r2SCAN meta-GGA predicts that CsO₃ in No. 11 has a magnetic moment per atom of 0.00 Bohr magnetons per atom.